First-principles data

Compound & System & Theory & Remark & Quadrupole coupling C_Q of ¹⁷O [MHz] \\
\hline
InGaZnO$_{4}$ (amorphous) & O atom (bonded to 2 In, 1 Ga and 1 Zn; 3.35 Å from the defect) at an O vacancy holding one H (charge +1; as H on metal; the missing O was bonded to 3 In and 1 Ga; nearest metals In at 2.2 Å, Ga at 2.3 Å, In at 2.3 Å, In at 2.7 Å and Ga at 3.6 Å) & HSE06 on r²SCAN geometries & such values missed their lab check; a learned potential made the glass & -2.22 \\